monoclinic Zn$_{3}$(AsO$_{4}$)$_{2}$ (trizinc diarsenate) in P2$_{1}$/c
functional: DFT (r2SCAN)
electron mass (at 7° from a): 0.33 m_e
electron mass (along b): 0.37 m_e
electron mass (at 7° from the normal to the ab plane): 0.38 m_e

monoclinic FeP$_{4}$ (iron tetraphosphide) in P2$_{1}$/c
functional: DFT (r2SCAN)
electron mass (along b): 0.46 m_e
electron mass (along a): 1.2 m_e
electron mass (normal to the ab plane): 4.0 m_e

monoclinic C$_{4}$H$_{5}$F$_{2}$NO$_{2}$ in P2$_{1}$/c
functional: r2SCAN+rVV10
electron mass (along b): 1.6 m_e
electron mass (normal to the ab plane): 4.3 m_e
electron mass (along a): 35 m_e

triclinic Cu$_{6}$Zn$_{3}$As$_{4}$S$_{12}$ in P1
functional: DFT (r2SCAN)
electron mass (at 26° from [101]): 0.74 m_e
electron mass (at 22° from the normal to the bc plane): 1.6 m_e
electron mass (at 17° from [011]): 1.7 m_e

tetragonal TlInF$_{3}$ in I4/mmm
functional: DFT (r2SCAN)
electron mass (in the ab plane): 1.1 m_e
electron mass (along c): 0.76 m_e

tetragonal AgZn$_{2}$AlTe$_{4}$ in I$\bar{4}$2m
functional: r2SCAN+rVV10
electron mass (in the ab plane): 0.14 m_e
electron mass (along c): 0.14 m_e

orthorhombic Sr$_{3}$PdAs$_{2}$ in Pnma
functional: r2SCAN+rVV10
electron mass (along b): 0.30 m_e
electron mass (along c): 0.46 m_e
electron mass (along a): 0.80 m_e

monoclinic Sb$_{2}$OF$_{8}$ in C2/m
functional: r2SCAN+rVV10
electron mass (along b): 0.54 m_e
electron mass (at 4° from a): 0.62 m_e
electron mass (at 4° from the normal to the ab plane): 1.4 m_e